* Ti2TaS6 in P-31m: r2SCAN+rVV10 bulk modulus K 45 GPa
* C13H19N3O5 in P21: r2SCAN+rVV10 ΔE(VB1–VB2) 0.11 eV